{"formula": "CaNi3Zn2", "sg": "Cmmm", "xc": "r²SCAN", "magnetic moment [μB/atom]": 0.0}